With r2SCAN+rVV10, we obtain for a free-standing (111) film of 8 cation layers cut from non-polar orthorhombic (Pbcn) HfO2 (indexed on a 4.9 × 5.7 × 5.2 Å cell, bare) (remark: not checked against measurements; the k-mesh can miss a band edge) an electron affinity (from the bulk band edge, mean of both faces) of 2.50 eV.

Calculations on a free-standing (100) slab of polar orthorhombic (Pca21) ZrO$_{2}$ with 6 cation layers (polar c axis, coverage of 1 H$_{2}$O per 26 Å² on each face) with HSE06 on r2SCAN+rVV10 geometries (remark: not checked against measurements; sensitive to the arrangement of H; the k-mesh can miss a band edge) yield an electron affinity (from the bulk band edge, mean of both faces) of 2.43 eV.

With HSE06 on r2SCAN+rVV10 geometries, we obtain for a vacuum-separated Hf$_{0.5}$Zr$_{0.5}$O$_{2}$ (100) slab containing 6 cation planes and constructed from the antipolar orthorhombic structure (space group Pbca) (indices based on a 10.0 × 5.2 × 5.1 Å unit cell, layered Hf/Zr ordering, 1 adsorbed H$_{2}$O per face, 27 Å² surface cell) (remark: not checked against measurements; sensitive to the arrangement of H; the k-mesh can miss a band edge) an electron affinity (from the bulk band edge, mean of both faces) of 2.15 eV.